DFT results

Q: What does WC give for CaGeLa<sub>2</sub>O [P4/mmm]?
A: The density of states within about 0.2 eV of the Fermi energy is 0.809 states/eV per atom.

Task: estimate the PBEsol result for Hg<sub>3</sub>MgS<sub>2</sub>Te<sub>2</sub> [R3m] (+2% biaxial strain in the (0001) plane).
Answer: average volume per atom 30.1 Å3/atom

Task: estimate the r2SCAN result for CoNi<sub>3</sub>Pd<sub>2</sub> [P3m1] (on the lattice of CoNi3Cu2).
Answer: lowest q = 0 optical phonon frequency ν<sub>opt</sub> (minus sign if imaginary) 66.60 1/cm

Task: estimate the LDA result for Au<sub>3</sub>Se<sub>4</sub>Ta [P-43m].
Answer: bulk modulus 38 GPa

Q: What does vdW-DF2 give for Pt<sub>2</sub>S<sub>6</sub>SeSn<sub>2</sub>Te [Cm] (remark: doubtful: it includes the strain energy of another functional's geometry)?
A: The formation energy is -0.29 eV/atom.

Q: What does r²SCAN+rVV10 give for WC-type ruthenium monoboride?
A: The density of states within about 0.2 eV of the Fermi energy is 0.260 states/eV per atom and the Fermi velocity averaged over the Fermi surface is 7.009 10⁵ m/s.

Q: What does HSE06 give for Nb<sub>3</sub>Se<sub>2</sub> [R-3m]?
A: The average volume per atom is 18.5 Å3/atom.

Q: What does SevenNet-l3i5 (machine-learned potential) give for AlBaCuSi<sub>2</sub> [I-4m2] (+1.6% uniaxial strain along [001]) (remark: without LO-TO splitting)?
A: The maximum zone-center phonon frequency (no LO-TO splitting) is 300 1/cm.

Task: estimate the HSE06 result for C<sub>2</sub>SSeV<sub>4</sub> [P-6m2] (remark: without LO-TO splitting).
Answer: maximum zone-center phonon frequency (no LO-TO splitting) 687 1/cm

Task: estimate the MS-B86bl result for AsLa<sub>2</sub>Te [R-3m].
Answer: formation energy -1.70 eV/atom

Task: estimate the r²SCAN+SOC result for CdCl<sub>6</sub>KTl [P312].
Answer: average volume per atom 30.3 Å3/atom

Task: estimate the r2SCAN result for IrOPY [P4/nmm].
Answer: average volume per atom 15.6 Å3/atom

Task: estimate the PBEsol result for PbSSeSn [P2/m] (-0.5% uniaxial strain along [100]).
Answer: strain energy per atom 0.122 meV per atom and axial stress under uniaxial loading (tensile positive) -0.299 GPa

Task: estimate the r2SCAN result for Cl<sub>5</sub>Cs<sub>2</sub>ISn<sub>2</sub> [Amm2] (-2% biaxial strain in the (001) plane) (remark: without LO-TO splitting).
Answer: maximum zone-center phonon frequency (no LO-TO splitting) 249 1/cm

Q: What does HSE06 give for TaMo3 [Immm] (+4.5% shear strain between [010] and [001])?
A: The density of states within about 0.2 eV of the Fermi energy is 0.370 states/eV per atom, the Fermi velocity averaged over the Fermi surface is 8.394 10⁵ m/s, the strain energy per atom is 16.42 meV per atom and the σ<sub>shear</sub> is 7.273 GPa.

Task: estimate the HSEsol result for MnRh [Pm-3m] (+0.8% biaxial strain in the (110) plane).
Answer: magnetization M 2.36 μB per atom

Q: What does HSE06 give for CuGa<sub>2</sub>Pt<sub>4</sub>Y [P4/mmm] (on the lattice of YRh4CuGa2)?
A: The density of states within about 0.2 eV of the Fermi energy is 0.415 states/eV per atom.

Task: estimate the PBEsol result for CdGa<sub>4</sub>P<sub>4</sub>S [R3m].
Answer: lowest q = 0 optical phonon frequency ν<sub>opt</sub> (minus sign if imaginary) 42.69 1/cm, mean high-frequency relative permittivity 9.841, orientation-averaged phonon thermal conductivity at 300 K 22.15 W m-1 K-1, phonon thermal conductivity perpendicular to the c-axis at 300 K 28.41 W m-1 K-1, orientation-averaged phonon thermal conductivity at 300 K for isotopically pure material 23.64 W m-1 K-1 and long-wavelength refractive index n<sub>∞</sub> averaged over polarisation directions 3.137

Task: estimate the r2SCAN result for indium(III) arsenate (InAsO<sub>4</sub>) [I4<sub>1</sub>/amd] (remark: doubtful: two programs disagree under PBEsol).
Answer: average As-site bond length (4 nearest neighbors) 1.698 Å

Q: What does r²SCAN+rVV10 give for Ni<sub>3</sub>YZn<sub>2</sub> [P6/mmm]?
A: The formation energy is -0.37 eV/atom.

Q: What does LDA give for VGaRu2 [P4/mmm]?
A: The density of states within about 0.2 eV of the Fermi energy is 0.464 states/eV per atom and the Fermi velocity averaged over the Fermi surface is 3.583 10⁵ m/s.

Task: estimate the HSE06 result for BaMgSi<sub>3</sub> [I-4m2].
Answer: formation energy -0.14 eV/atom

Q: What does PBEsol give for CdCu<sub>2</sub>SSe<sub>3</sub>Si [Cm] (+0.8% uniaxial strain along [100])?
A: The lowest q = 0 optical phonon frequency ν<sub>opt</sub> (minus sign if imaginary) is 46.31 1/cm.

Task: estimate the r²SCAN+rVV10 result for Mo<sub>2</sub>S<sub>6</sub>Sn [P-3m1].
Answer: lowest q = 0 optical phonon frequency ν<sub>opt</sub> (minus sign if imaginary) 26.09 1/cm

Task: estimate the N12-SX result for O<sub>6</sub>SiSnZn<sub>2</sub> [R3] (+3.6% biaxial strain in the (11-20) plane).
Answer: theoretical energy band gap 3.62 eV

Task: estimate the PBEsol result for AsGa<sub>5</sub>PSb<sub>3</sub> [R3m] (+1.6% biaxial strain in the (10-10) plane).
Answer: strain energy per atom 4.481 meV per atom and average in-plane normal stress (+ tensile, − compressive) 1.736 GPa

Q: What does PBEsol+DMFT give for Al<sub>2</sub>C<sub>2</sub>Hf<sub>3</sub>Nb [P3m1]?
A: The largest lasting magnetic moment of any d shell in the paramagnetic regime is 0.070 μB, the maximum short-time (τ = 0) d-shell moment is 1.699 μB and the m*/m<sub>band</sub> is 1.024.

Task: estimate the r2SCAN result for CdMgS<sub>2</sub>SeZn [C2].
Answer: mean S–neighbor distance (4 nearest neighbors) 2.443 Å and mean Se–neighbor distance (4 nearest neighbors) 2.566 Å

Q: What does optPBE-vdW give for VZn [P2<sub>1</sub>/m] (remark: doubtful)?
A: The Fermi velocity averaged over the Fermi surface is 2.218 10⁵ m/s.

Q: What does r2SCAN give for AcCuOTe [P4/nmm] (-1% biaxial strain in the (001) plane)?
A: The average volume per atom is 21.7 Å3/atom.

Task: estimate the r2SCAN result for Mg<sub>4</sub>MnSe<sub>2</sub>Te<sub>3</sub> [Imm2] (remark: not the ground state).
Answer: average electron effective mass 1.94 m_e

Q: What does HSE06 give for Na<sub>2</sub>S<sub>3</sub>SeSnZr [Pm]?
A: The formation energy is -1.26 eV/atom.